Computed values

With rev-vdW-DF2, we obtain for the reaction CH3N* → CH2N* + H* on Ru(10-11) (remark: this method missed its lab check) an activation barrier from the adsorbed reactant of 0.72 eV.
Calculations on the reaction Mo(OH)Cl4* → MoOCl4* + H* on Mo(321) with RPBE//rev-vdW-DF2 yield an activation barrier from the adsorbed reactant of 0.83 eV.